With RPBE//rev-vdW-DF2, we obtain for the reaction iPr-dad* → 2 CH3CH(CH3)NCH* on Al-terminated NiAl(100) (iPr-dad: 1,4-diisopropyl-1,4-diazabutadiene) an activation energy from the adsorbed reactant of 0.72 eV and an apparent activation barrier, referenced to the gas-phase reactant of -1.36 eV.